DFT results

Ti4PdPt3Sn4 in P-43m | SCAN | CBM effective mass: 1.44 mₑ
ordered Hf0.5Zr0.5Se2 in P2_1/m, uniaxial strain ∥ [100]: -3% | GLLB-SC | CBM effective mass: 0.41 mₑ
HfGe2TiO8 in C2/m, -1% equibiaxial strain in (010) | GLLB-SC | CBM effective mass: 0.57 mₑ
ordered Sn0.5Ge0.5O2 in Pmn2_1 | PBE | CBM effective mass: 0.17 mₑ